Calculated properties

GeSi₃C₃Sn (P3m1) (-1% strain applied along the [0001] axis) was studied in GFN1-xTB (tight binding), where its V/N equals 14.0 Å³/atom.

Within DFT-r2SCAN, MnNi6Zn (P-6m2) (-1.2% uniaxial strain along [1-100]) is found to have an average DOS within approximately ±0.2 eV of the Fermi level of 0.648 states/eV per atom, a spin polarization near EF of -48.15 %, a largest local spin magnetic moment μ_spin of 3.641 μ_B and an applied uniaxial stress (σ > 0 for tension) of -2.628 GPa.

ordered Cs₀.₅K₀.₅IO₃ (Pm) (biaxially strained by -0.75% in the (001) plane) was studied in DD-RSH-CAM, where its computed minimum direct energy gap equals 5.640 eV.

Fe7Co2 (P-3m1) was studied in PBEsol+DMFT, where its long-time d-shell moment in the paramagnet (maximum over sites) equals 2.014 μ_B and its instantaneous d-shell moment (maximum over sites) equals 2.453 μ_B.